{"compound": "platinum", "space_group": "No. 225", "system": "[010] step on the (100) surface, unreconstructed monolayer-high step modeled by a (501) vicinal slab with 9.8 Å terraces, site-averaged over Pt having 8 neighbors within a radius of 3.32 Å", "method": "GGA-PBEsol", "outward displacement from the bulk site (normal to the vicinal surface) [Å]": -0.08, "mean change in its bond lengths from the bulk [%]": -1.2, "centre of its occupied d states (relative to the Fermi level) [eV]": -2.65}